Calculated properties

With PBE, we obtain for LiMg6GaO8 (P4/mmm) (+2% uniaxial strain along [110]) a cell volume per atom of 9.6 Å³ per atom.

Calculations on InAlSb2 (P3m1) (+2% uniaxial strain along [11-20]) with r2SCAN yield a lowest zone-center optical phonon frequency (negative if imaginary) of 39.56 1/cm.

Calculations on Ga5P3As2 (Imm2) with PET-OMAD-S+D3(BJ) (machine-learned potential) yield an isotropic shear modulus μ (Hill approximation) of 42.63 GPa, a polycrystalline Young's modulus (Hill) of 108.2 GPa, a VRH Poisson's ratio of 0.269, a hardness (Vickers, empirical estimate) of 6.437 GPa, a polycrystalline longitudinal sound velocity of 5.304 km/s and a vt (polycrystal) of 2.981 km/s.

Calculations on LiCu2 (P6/mmm) with PBEsol yield a volumetric mass density of 6.068 g/cm3, a mean nearest-neighbour distance of 2.417 Å, a lattice constant a of 4.179 Å, a cell length c of 2.426 Å and an average of the 11 shortest interatomic distances from the Cu site of 2.572 Å.

Calculations on SrNi2Ag3 (P6/mmm) (+1% biaxial strain in the (0001) plane) with PBEsol yield an E(ε) − E(0) of 1.725 meV atom⁻¹ and an average in-plane normal stress (+ tensile, − compressive) of 1.458 GPa.

Calculations on LiMgIn2 (F-43m) with PET-MAD-S 1.6 (machine-learned potential) yield a formation energy from the elements of -0.15 eV per atom.

With LAK, we obtain for TaNbO5 (Pm) (+1% uniaxial strain along [100]) a theoretical band gap of 2.39 eV.

With LDA, we obtain for CrAs (chromium arsenide) (Pnma) a net spin moment of 0.00 μB per atom. When CrAs (zincblende, F-43m) is measured, the saturation moment per atom is 1.5 μB (film, 300 K, epitaxial on GaAs(001), field in plane, SQUID magnetometry).